Task: estimate the r2SCAN, with a whole hole result for Cs1 S6 Sc4 [P2/m] (element: S, hole: whole).
Answer: first inflection of the S K edge with a whole hole 2471.2 eV, first peak of the S K edge with a whole hole 2471.8 eV, cross-section at the first peak of the S K edge with a whole hole 0.106 Mb and tallest peak of the S K edge with a whole hole 2477.6 eV